MACE-MPA-0 (machine-learned potential) predicts that Zn2SSe [I-42d] (remark: without LO-TO splitting) has an ω_max(Γ) of 286 cm-1. optB88-vdW predicts that PtRh [P-6m2, hexagonal] (remark: without LO-TO splitting) has an ω_max(Γ) of 205 cm-1.